Calculated properties

When Fe8RuSe15 (R3) is calculated with r²SCAN, the largest atom-resolved magnetic moment is 0.96 μ_B, the saturation magnetisation μ_0M_s is 0.00 T and the energy by which FM order is favored over the best competing order is -1 meV per magnetic atom.

When Tb2Ir2Sn (C2/c) is calculated with r²SCAN, the calculated density is 12.64 g/cm^3, the E_hull (compound itself excluded from the hull) is -12 meV per atom and the DOS at E_F is 0.65 per eV per atom.

We ran r²SCAN on orthorhombic Er₄O₄S₃ (Amm2, orthorhombic) and found that its volume is 16.3 Å^3/atom.

We ran r2SCAN+U on triclinic Cr₇AlNd₈O₂₄ (P-1, triclinic) and found that its bulk modulus is 193 GPa.

We ran HSE06+D3 on wurtzstannite CdCu₂GeS₄ and found that its heat of formation is -0.52 eV/atom.

We ran the study of a defect (r2SCAN, against HSE06's band edges, with one trapped carrier's self-interaction removed) on Rh_Ge in cubic In₄GeS₄ (Pa-3, cubic) and found that its defect formation energy (DFE) with E_F at the center of the band gap, under defect-favoring growth conditions is 2.82 eV.

When SrNi2Ga2 (Fddd) is calculated with r²SCAN, the volume is 18.6 Å^3/atom.

When monoclinic TiCr₂O₅ (C2/c, monoclinic) is calculated with HSE06, the volume is 10.1 Å^3/atom.

We ran r²SCAN on the (10-1) face of triclinic Hf₇AuO₁₆ (P1, triclinic) (remark: may be polar) and found that its surface energy σ is 1.38 J/m².

When Sc7V9O24 (P1) is calculated with r2SCAN+U (remark: the magnetic order is undecided), the magnetic moment is 0.45 Bohr magnetons per atom.

When monoclinic ordered Mg₀.₅Hg₀.₂₅Zn₀.₂₅Se₀.₀₆₂₅S₀.₉₃₇₅ (Cm, monoclinic) is calculated with r2SCANh, the magnetic moment is 0.00 Bohr magnetons per atom.

We ran a calculation of effective masses (r2SCAN on HSE06's structure, without spin-orbit coupling) on MgCdGe2P4 (I-4) and found that its m*_e along the lightest axis is 0.36 mₑ, its maximum directional electron effective mass is 0.41 mₑ, its m*_DOS,e is 1.37 mₑ, its energy separation to the next conduction band at the CBM is 0.44 eV, its smallest splitting between the lowest and next conduction bands near the conduction band minimum is 0.00 eV and its absolute CBM offset between spin channels is 0.00 eV.